Simulation summary

At the PET-OMat-S (machine-learned potential) level, D03-ordered Fe₃Co shows a mixing energy relative to Fe and Co in the Im3̄m structure of -60.79 meV/atom.